Computed values

## 4H-SiC (P63mc), F on C's site next to N on C's site, 4H polytype, charge -1, spin 1/2, on the hexagonal site of C and the quasi-cubic site of C, about C1 symmetry, nucleus: C with 4 Si at 1.85 to 1.92 Å, 3.68 Å from the atom with the most spin
HSE06 results
¹³C Fermi contact term a: 19.7 MHz
¹³C anisotropic hyperfine parameter b (A∥ = a + 2b): 2.12 MHz
Voronoi atomic spin population ρ: 0.024 electrons
local s-channel spin population (PAW-sphere projection): 0.003 electrons
p-projected spin magnetization within the atom's PAW sphere: 0.010 electrons